Simulation summary

* RuTiW2O8 [#10], +3% biaxial strain in the (001) plane: DFT (PBEsol) density of states N(E) averaged over approximately EF ± 0.4 eV 0.471 states/eV per atom, energy relative to the unstrained structure 14.21 meV per atom, mean in-plane stress σ∥ (positive = tensile) 7.155 GPa
* hafnium titanate (HfTiO4) [#14], +2% uniaxial strain along [100], other dimensions held: DFT (PBEsol) frequency of the lowest Γ-point optical mode (negative values denote imaginary frequencies) -176.1 cm-1
* PbCdAu3 [#156]: PET-OMAD-S (machine-learned potential) (remark: without LO-TO splitting) maximum zone-center phonon frequency (no LO-TO splitting) 133 cm-1
* Fe3Co2Pt7 [P-4m2]: MACE-MPA-0 (machine-learned potential) compression modulus 239 GPa
* FeRhPd2 [Fm-3m]: rSCAN density of states N(E) averaged over approximately EF ± 0.2 eV 1.224 states/eV per atom, mean Fermi velocity ⟨vF⟩ 2.549 10⁵ m/s, spin polarization near the Fermi level -25.74 %, maximum spin magnetic moment on a single atom 3.445 μB
* SnHfS4, 2D sheet, on the lattice of HfSnSe4: HSE06 hybrid DFT calculated VBM–CBM gap 1.30 eV
* Ga7SbAs8 [#6], on the lattice of Ga7AlAs8: r2SCAN meta-GGA mean NN distance 2.427 angstrom, mean distance between the antimony site and the 4 closest atoms 2.741 angstrom
* WSi [Cmmm]: optB88-vdW atomic volume 14.9 Å³/atom
* IGZO (InGaZnO4) [#160], +0.75% biaxial strain in the (0001) plane: PBE+D4 calculated VBM–CBM gap 1.07 eV; vs expt.: unstrained InGaZnO4 (phase not stated): band gap = 3.4 eV
* Ge2STe [#8], -3% biaxial strain in the (100) plane: DFT (PBEsol) (remark: doubtful: the gap is so narrow that the bands may be crossed or inverted) calculated lowest direct band-gap energy E_dir 0.314 eV
* CoNi2Sn6 [Immm]: DFT-LDA (remark: doubtful: it includes the strain energy of another functional's geometry) formation energy from the elements -0.22 eV per atom
* Cd3SnSe2Te2 [#6], on the lattice of SnGe3Se2Te2: rev-vdW-DF2 mean NN distance 2.859 angstrom, mean distance between the cadmium site and the 3 closest atoms 2.914 angstrom